crystal & case & functional & remark & surface stress along the cell's 5.23 Å edge (positive if tensile) [N/m] & surface stress perpendicular to the cell's 5.23 Å edge (positive if tensile) [N/m] & magnitude of the shear surface stress along the cell's 5.23 Å edge [N/m] \\
\hline
free-standing ZrO$_{2}$ slab (parent phase: monoclinic P21/c, orientation: (101), cation layers: 5) & clean surface & r2SCAN+rVV10 & not checked against measurements & 1.75 & 0.33 & 1.00 \\